formula; symmetry; case; functional; remark; solution energy of Os relative to bulk Os and N2 [eV]
Nb2N; P-31m; Os_{N} center, the lowest of the inequivalent sites; RPBE on r2SCAN geometries; not checked against measurements; 6.69